RPBE//rev-vdW-DF2 run on Rh(acac)(CO)2 adsorbed on Rh(211) precovered with 1.7 acac per nm², 1.78 nm² cell, acac: acetylacetonate (remark: the same calculation in rev-vdW-DF2 missed its lab check on clean surfaces; an adsorbed state may be short-lived; it binds differently on the clean surface) finished: change in adsorption energy from the clean surface (positive if weaker) = 0.69 eV
rev-vdW-DF2 run on HCHO on Cp-precovered Ir(111) (1.9 Cp/nm²), periodic surface cell of 1.61 square nanometres (remark: this method missed its lab check on clean surfaces; an adsorbed state may be short-lived; the layer has a lower arrangement that the search missed; the clean surface's cell may differ in width) finished: change in adsorption energy from the clean surface (positive if weaker) = 0.04 eV
optB88-vdW//rev-vdW-DF2 run on single N atom on the Ru(0001) surface bearing 1.9 CH3C5H4 per nm², periodic surface cell of 1.59 square nanometres (remark: the same calculation in rev-vdW-DF2 missed its lab check on clean surfaces; the clean surface's cell may differ in width) finished: change in adsorption energy from the clean surface (positive if weaker) = -0.02 eV
RPBE//rev-vdW-DF2 run on H2 adsorbed on Mo(321) precovered with 1.8 C6H6 per nm², 1.67 nm² cell (remark: the same calculation in rev-vdW-DF2 missed its lab check on clean surfaces; it may split as it lands; the clean surface's cell may differ in width) finished: change in adsorption energy from the clean surface (positive if weaker) = 0.24 eV